Computed values

We ran r2SCAN+U on LaCrF6 in Fm-3m, #225 and found that its volume is 19.0 Å³/atom.